Computed values

* oxygen vacancy near the interface of (1-100)-oriented GaN with SiO2, site with 1 Ga and 1 Si neighbors in amorphous SiO2, 0.7 Å away from interface 2: DFT-HSE06 (remark: one site in one model; a metastable level; not converged with the cell's size; this method missed its lab check) thermodynamic charge-state transition energy (+1/0) measured from the valence band top of amorphous SiO2 2.30 eV, thermodynamic transition level (+1/0), energy below the conduction band minimum of amorphous SiO2 5.17 eV
* Si vacancy near the SiO2-covered polar faces of 4H-SiC, in 4H-SiC at a depth of 1.3 Å from its C-face (000-1) interface with SiO2 (no. 2), 4 C in the site's first shell: DFT-HSE06 (remark: one site in one model; the defect moves or rebonds away from this site; this method missed its lab check) thermodynamic charge-state transition energy (+1/-1) measured from the valence band top of amorphous SiO2 4.92 eV, thermodynamic transition level (+1/-1), energy below the conduction band minimum of amorphous SiO2 2.56 eV
* near-interface H interstitial in the m-HfO2(001)/a-SiO2 stack, in monoclinic HfO2, 4.7 Å from interface 1, bonded to 1 O in the +1 charge state and to 3 Hf in the -1 charge state: DFT-HSE06 (remark: one site in one model; a metastable level; the H stays a proton, with its electrons on the stack's own atoms; this method missed its lab check) thermodynamic charge-state transition energy (0/-1) measured from the valence band top of amorphous SiO2 3.30 eV, thermodynamic transition level (0/-1), energy below the conduction band minimum of amorphous SiO2 4.17 eV
* oxygen vacancy near the a-SiO2/a-InGaZnO4 interface (model 2), site with 1 In, 1 Si and 1 Zn neighbors in amorphous InGaZnO4, 0.5 Å away from interface 1: DFT-HSE06 (remark: one site in one model; one charge is only metastable; the glass itself may hold the carrier; includes a wider rearrangement of the stack; not converged with the cell's size; a lower structure may be missing; this method missed its lab check) thermodynamic charge-state transition energy (+2/0) measured from the valence band top of amorphous SiO2 4.26 eV, thermodynamic transition level (+2/0), energy below the conduction band minimum of amorphous SiO2 3.21 eV
* O vacancy close to the o-Hf0.5Zr0.5O2(100)/a-SiO2 heterointerface, 0.3 Å into the orthorhombic Hf0.5Zr0.5O2 from interface 1, at a site bonded to 1 Hf + 1 Si + 1 Zr: DFT-HSE06 (remark: one site in one model; this method missed its lab check) thermodynamic charge-state transition energy (0/-1) measured from the valence band top of amorphous SiO2 5.59 eV, thermodynamic transition level (0/-1), energy below the conduction band minimum of amorphous SiO2 1.88 eV, ε(-1/-2) − E_VBM (orthorhombic Hf0.5Zr0.5O2) 5.05 eV, transition level below conduction band of orthorhombic Hf0.5Zr0.5O2 (-1/-2) 0.52 eV, thermodynamic charge-state transition energy (-1/-2) measured from the valence band top of amorphous SiO2 5.62 eV, thermodynamic transition level (-1/-2), energy below the conduction band minimum of amorphous SiO2 1.85 eV
* a Si vacancy near the interface of SiO2 on Si(001) under 1.5% biaxial tension, 2.1 Å into the Si from interface 1, at a site bonded to 4 Si: DFT-HSE06 (remark: one site in one model; one charge is only metastable; the defect moves or rebonds away from this site; includes a wider rearrangement of the stack; a lower state of another sort isn't counted; this method missed its lab check) thermodynamic charge-state transition energy (-1/-2) measured from the valence band top of amorphous SiO2 4.59 eV, thermodynamic transition level (-1/-2), energy below the conduction band minimum of amorphous SiO2 2.88 eV